- LaYMo2N6 (Amm2), -2.25% biaxial strain in the (010) plane, other dimensions held: HISS theoretical band gap 1.92 eV
- InGa3PSb3 (Amm2), on the lattice of InGa3PAs3: r2SCAN+D4 density of states within about 0.2 eV of the Fermi level 0.037 states/eV per atom
- MnIr2 (Cmmm): r2SCAN volume 13.9 Å³/atom
- MnP-type WP (Pnma), -1% biaxial strain in the (010) plane: HSE06 (remark: without LO-TO splitting) top optical phonon 451 cm-1
- ScInAlN3 (P3m1): PBEsol volume 10.7 Å³/atom
- Mg4Zn3O7 (I4/mmm), -1.5% biaxial strain in the (001) plane: PBEsol theoretical band gap 1.79 eV
- Zn2CdHgS3Se (Pm), -2.4% biaxial strain in the (001) plane: HSE06 longest distance from Cd to its first shell of neighbours 2.559 Å, strain normal to the (001) plane 2.311 %
- CdSbP (C2), +0.5% uniaxial strain along [100]: LDA volume 25.4 Å³/atom
- ZnVO3 (Cmcm): PBEsol lowest optical phonon at the zone centre (negative if imaginary) 80.25 cm⁻¹
- TaNbO2I6 (Cm): HSE06+D3(BJ) (remark: doubtful: the cell and its end members may not have kept one structure) energy of mixing from NbOI3 and TaOI3 in the C2/m structure -0.130 meV/atom
- InGa4P4Sb (R3m): r2SCAN-L (remark: doubtful: it includes the strain energy of another functional's geometry) energy of formation -0.36 eV/atom
- Ti3C2N (Immm): HSE03 density of states within about 0.4 eV of the Fermi level 0.209 states/eV per atom
- Cd4PbS4Se (R3m), on the lattice of Cd4HgS4Se: PET-OMat-S (machine-learned potential) (remark: without LO-TO splitting) top optical phonon 304 cm-1
- Sn2Sb2STe4 (P-3m1): r2SCAN+rVV10 energy of formation -0.24 eV/atom
- La2PtSi2Ge (Pmm2): r2SCAN+SOC density of states within about 0.4 eV of the Fermi level 0.463 states/eV per atom, energy of mixing from La2PtGe3 and La2PtSi3 in the Pmm2 structure -12.09 meV/atom
- Ni2AuZn (Cmmm): r2SCAN Drude plasma energy (mean over directions) 4.848 eV, resistivity times mean free path, ρλ (mean over directions) 11.08 10⁻¹⁶ Ω m²
- La2AlInO6 (R-3): HSE06 theoretical smallest direct gap 6.064 eV
- AlLa3Y2 (P4/mmm): mBEEF volume 32.7 Å³/atom
- ZnPbTe2 (P-4m2): TPSS (remark: doubtful: the cell and its end members may not have kept one structure) energy of mixing from ZnTe and PbTe in the F-43m structure 67.88 meV/atom
- ZrVP (P-62m): MACE-MPA-0 (machine-learned potential) energy of formation -1.07 eV/atom
- ZrMo2O8 (Pmn21), +2% uniaxial strain along [001], other dimensions held: PBEsol lowest optical phonon at the zone centre (negative if imaginary) 34.95 cm⁻¹, mean electronic relative permittivity 3.698, long-wavelength refractive index (mean over directions) 1.923
- TiWSe2Te2 (P-6m2): r2SCAN+rVV10 lowest optical phonon at the zone centre (negative if imaginary) 20.32 cm⁻¹
- AgZnVS4 (I-4): r2SCAN (remark: doubtful) static permittivity 14.4
- Rb2CdF2I2 (I4/mmm): r2SCAN (remark: without LO-TO splitting) top optical phonon 197 cm-1